Computed values

Calculations on Zn segregated to the coincidence interface between Ru(0001) and N-terminated wurtzite AlN(000-1) (1 solute per 0.76 nm², 4:3 surface unit cell match, twist angle 30°, AlN strain 0.5% and 0.5%) with RPBE (remark: not checked against measurements; an idealized interface, with no sites tried inside the AlN) yield a segregation energy at the preferred site with respect to the substitutional position in bulk Ru (negative = exothermic) of -0.80 eV.
With r²SCAN, we obtain for Ge at the symmetric [1-210] tilt grain boundary with (20-21) boundary plane in hcp Ru (solute on the Ru site 1.3 Å away from the interface plane, boundary area of 0.72 nm² per solute atom) (remark: this method missed its lab check) a segregation energy relative to a substitutional site in bulk Ru (negative = favorable segregation) of -0.48 eV.